Calculated properties

crystal & symmetry & case & theory & remark & result & experiment \\
\hline
Hf$_3$N & P6$_3$22 & - & DFT (LDA) & - & volume per atom 16.5 Å^3/atom & - \\
BaMgB2O5 & C2 & - & sX-LDA & - & calculated E$_g$^dir 6.145 eV & - \\
Li2AlBSe4 & I-4 & - & DFT-PBEsol & without LO-TO splitting & highest optical phonon frequency at Γ 568 cm-1 & - \\
ScBe$_5$ & P6/mmm & - & HISS & - & volume per atom 10.3 Å^3/atom & - \\
Zn5Se2Te3 & R3m & - & DFT-PBEsol & - & reciprocal of the direction-averaged inverse hole effective mass 0.203 m_e & - \\
IrLaC$_2$ & Cmcm & - & SCAN & - & calculated band gap E$_g$ 0.00 eV & - \\
Pt$_3$Rh$_6$MoCr$_2$ & C2/m & - & GAM & - & density of states N(E) averaged over approximately E$_F$ ± 0.4 eV 1.180 states/eV per atom; spin polarization near the Fermi level 33.93 %; largest atomic spin magnetic moment 2.981 μB & - \\
ZnPtSr$_2$ & P4/mmm & - & DFT-HSE06 & - & calculated band gap E$_g$ 0.00 eV & - \\
PtBa$_2$H$_4$ & I4/mmm & on the lattice of Sr2PtH4 & DFT-HSE06 & - & calculated E$_g$^dir 2.624 eV & - \\
GaHg$_2$AgTe$_4$ & I$\bar{4}$2m & on the lattice of AgCd2GaTe4 & optPBE-vdW & - & calculated band gap E$_g$ 0.00 eV & - \\
In$_4$P$_3$Sb & Pmm2 & - & MS-PBEl & doubtful: the gap is so narrow that the bands may be crossed or inverted & calculated band gap E$_g$ 0.07 eV & - \\
Mg$_4$TeS$_3$ & Cm & - & DFT-PBEsol & - & enthalpy of formation -1.24 eV/atom & - \\
tetragonal GeO$_2$ & - & +4.5% shear strain between [001] and [110] & PET-OMat-S+D3(BJ) (machine-learned potential) & without LO-TO splitting & highest optical phonon frequency at Γ 803 cm-1 & unstrained GeO2 (rutile, P42/mnm): highest zone-centre phonon = 870 cm⁻¹ (B2g Raman) \\
Ga$_3$InAsSb$_3$ & P3m1 & on the lattice of InGa3PSb3 & DFT (LDA) & - & density of states N(E) averaged over approximately E$_F$ ± 0.2 eV 0.067 states/eV per atom & - \\
BeHg2ZnTe4 & R3m & +2.4% biaxial strain in the (10-10) plane, other dimensions held & DFT-PBEsol & without LO-TO splitting & highest optical phonon frequency at Γ 435 cm-1 & - \\
AgSi & P2$_1$/m & on the lattice of MgSi & r2SCAN-L & - & density of states N(E) averaged over approximately E$_F$ ± 0.2 eV 0.208 states/eV per atom; Fermi velocity averaged over the Fermi surface 8.982 10⁵ m/s & - \\
Co$_3$RuY$_2$ & R$\bar{3}$m & - & DFT-HSE06 & - & magnetization M 0.90 μB per atom & - \\
In$_3$As$_2$Sb & I$\bar{4}$m2 & - & DFT-PBEsol & - & volume per atom 30.3 Å^3/atom & - \\
NiAu$_5$ & P4/mmm & - & HISS & - & elastic stiffness coefficient c$_{33}$ 178.5 GPa; elastic stiffness coefficient c$_{44}$ 49.95 GPa; VRH Poisson's ratio 0.393; polycrystalline P-wave velocity 3.382 km/s; polycrystalline shear wave velocity 1.419 km/s; θ$_D$ from elastic constants 188.6 K & - \\
CsLiGeF6 & P312 & +3% biaxial strain in the (0001) plane & DFT-r2SCAN & - & lowest ω$_{opt}$(Γ) (< 0 if imaginary) 46.11 cm-1 & - \\
POF & P2$_1$ & - & HSE06+D3(BJ) & - & volume per atom 16.1 Å^3/atom & - \\
Al$_6$Si$_5$ & R$\bar{3}$c & - & DFT-r2SCAN & - & volume per atom 19.3 Å^3/atom & - \\
Al$_2$AsSb & R3m & - & DFT-PBEsol & - & electron band mass 0.10 m_e & - \\
Mg$_2$AsP$_7$ & P1 & +2% biaxial strain in the (001) plane & DFT-r2SCAN & - & E$_{strained}$ − E$_{unstrained}$ 5.725 meV/atom; mean biaxial stress (tension positive) 2.215 GPa & - \\
HfCdN$_2$ & R$\bar{3}$m & +0.8% biaxial strain in the (0001) plane & DFT-PBEsol & without LO-TO splitting & highest optical phonon frequency at Γ 588 cm-1 & - \\
RuVO$_4$ & Cmmm & - & revTPSS & doubtful: a missing or small moment may come from starting with too little spin, or none & calculated band gap E$_g$ 0.00 eV & - \\
CoTi$_2$ & I4/mmm & at 2 GPa & r2SCAN+rVV10 & - & magnetization M 0.18 μB per atom & - \\
Ca$_2$SrAs$_2$ & P$\bar{3}$m1 & - & mBEEF & - & electron band mass 0.77 m_e & - \\
HfCs$_2$Cl$_4$Br$_2$ & I4/mmm & - & r2SCAN+rVV10 & - & calculated band gap E$_g$ 4.01 eV & - \\
AgBaAsO$_4$ & Cmcm & - & DFT-r2SCAN & - & enthalpy of formation -1.76 eV/atom & - \\
LaRhAsO & P4/nmm & - & mBEEF & - & density of states N(E) averaged over approximately E$_F$ ± 0.2 eV 0.528 states/eV per atom & - \\
In3GaTe4I4 & P1 & - & rVV10 & - & Ga–neighbour distance averaged over the 4 closest atoms 2.707 Å & - \\